DFT results

When hexagonal Pt$_{2}$ScZn (P6$_{3}$/mmc) is calculated with GGA-PBEsol, the formation energy is -0.9 eV per atom.

We ran r²SCAN on hexagonal FeSb$_{3}$Zr$_{5}$ (P6$_{3}$/mcm) and found that its density of states within about 0.4 eV of the Fermi level is 0.603 states/eV per atom, its spin polarisation near the Fermi level is 5.24 % and its largest spin moment on one atom is 2.435 μB.

When a (0 1 0)-oriented monoclinic Ba$_{2}$HgPSb surface (P2$_{1}$/m) (11.7 Å film) is calculated with LDA, the ionization energy is 3.9 eV.

We ran r²SCAN on Hf substituting for Ta in Ta4Mo5 (I4/mmm) (1 in 12) and found that its density of states within about 0.4 eV of the Fermi level is 0.685 states/eV per atom.

We ran MS0 on the neutral Pt$_\text{Ge}$ defect (next to 3 Pd and 6 Pt) in trigonal GePdPt (P31m) (27-atom cell, from the pure elements) (remark: doubtful: it includes the strain energy of another functional's geometry) and found that its formation energy is 3.3 eV.

When a (1 0 0)-oriented tetragonal Nb$_{6}$RhW surface (I4/mmm) (9.1 Å film) is calculated with PET-OMAD-S (machine-learned potential), the surface energy is 2.3 J/m².

We ran GGA-PBEsol on tetragonal C$_{2}$Nb$_{2}$V (P4/mbm) and found that its volume is 11 Å³ per atom.

When a (100)-oriented film of AgBr$_{2}$Cs (about 10 Å thick, with Cu for the outermost Ag) is calculated with vdW-DF3-opt1, the calculated band gap is 1.8 eV.